Simulation summary

When the dilute limit of As doping in Ag24AsPd11 [Cm] is calculated with r²SCAN (remark: with the As on Ag), the heat of solution of the dopant is -0.05 eV, the heat of solution of the dopant at saturation is 1.21 eV, the change of volume by one atom of the dopant is 1.6 Å³ and the binding energy of the dopant with a vacancy is 0.68 eV. We ran derived from HSE06+D3, and from the study of doping limits (r2SCAN+rVV10, against HSE06's band edges) on Br2GeI2Li2 [R-3m] and found that its span between the two doping limits is 1.00 eV. When TlDy15O23(O2) [P1] is calculated with HSE (remark: 4f levels left out), the calculated least direct gap is 4.27 eV and the calculated band gap with spin-orbit coupling is 4.22 eV. We ran r²SCAN on a neutral O vacancy defect in Al2Be3O7Pb [P6_3mc] and found that its change of the net moment by a vacancy is 0.00 μB. We ran r²SCAN on Mn2InN [Cmcm] and found that its density is 6.69 g/cm³, its cohesive energy is 3.72 eV/atom and its states at Fermi level is 0.368 per eV per atom. When AlGeHSr [P3m1] is calculated with the study of doping limits (r2SCAN, against HSE06's band edges), the p-type doping limit above the valence-band top is 0.55 eV and the n-type doping limit below the conduction-band bottom is -0.20 eV. We ran r²SCAN on V3W [Fm-3m] and found that its bulk modulus is 189 GPa. When MnNiO3 [Ibca] is calculated with HSE, the volume is 9.6 Å³/atom. When a He interstitial in N2RbTa [Pna2_1] is calculated with r²SCAN, the binding energy of one added He atom is -0.63 eV, the volume that one added He atom takes up is 6.4 Å³ and the change of the cell's net moment with one He atom added is 0.00 μB. When the (01-12) surface of Al2O9Sc4 [P-3c1] is calculated with G₀W₀@r2SCAN, with the vacuum from r2SCAN, the ionisation energy by G0W0 at the most stable face is 7.46 eV and the electron affinity by G0W0 at the most stable face is 0.24 eV. We ran the study of doping limits (r2SCAN, against HSE06's band edges) on CuAlSi2TeS5 [P2] and found that its p-type doping limit above the valence-band top is 0.35 eV, its n-type doping limit below the conduction-band bottom is 1.30 eV and its lower doping limit is 0.35 eV. When the (010) surface of La4CrHfRu2O12 [P21/c] is calculated with r²SCAN, the ionization potential is 3.81 eV. We ran HSE on O6Sr5 [C2/m] and found that its formation energy is -2.50 eV/atom. When Ba4BiCe2NbO12 [R-3] is calculated with r²SCAN, the magnetic moment is 0.00 μB/atom. When the (101) surface of GaNaTe2 [I-42d] (against: water) is calculated with r2SCAN+rVV10 (remark: from the mean of two faces 0.3 eV apart), the semilocal ionisation energy is 5.34 eV and the semilocal electron affinity is 3.37 eV. When GaHfSe3 [R-3] is calculated with G₀W₀@r2SCAN (with r2SCAN's spin-orbit coupling added), the calculated least direct gap by G0W0 with spin-orbit coupling is 1.52 eV and the calculated excess of the least direct gap over the band gap by G0W0 with spin-orbit coupling is 0.25 eV. We ran HSE on Cu2ZnSiSe4 [Pna21] and found that its calculated band gap is 2.01 eV. In experiments on Cu2ZnSiSe4 (wurtz-stannite, Pmn21), the band gap is 2.2 eV (indirect, E parallel to c, extrapolated to 0 K). When Cu3S2Se2V [Cmm2] is calculated with r2SCANh, the volume is 20.7 Å³/atom. We ran r²SCAN on Al9BaCsMg7N16Sr2 [P1] and found that its density is 3.95 g/cm³ and its energy above competing phases is 10 meV/atom. We ran r2SCAN+rVV10 on the (001) surface of As2Ca [P2_1/m] and found that its surface energy is 0.69 J/m2. When the (111) surface of AuPbPd2 [P4/mmm] is calculated with r²SCAN, the surface energy is 0.72 J/m2. We ran r²SCAN on B2Eu2O5 [P-1] and found that its shear modulus is 28 GPa and its Young's modulus is 73 GPa. We ran r2SCAN+rVV10 on ordered In0.5Ga0.5As [Pmn2_1] and found that its calculated band gap is 0.40 eV. In experiments on In0.5Ga0.5As (alloy, F-43m), the band gap is 0.72 eV (polycrystal, 300 K, direct, n = 5e16 to 2.5e18 cm-3, photoconductivity). We ran r²SCAN on AsNiSc [Pnma] and found that its bulk modulus is 138 GPa.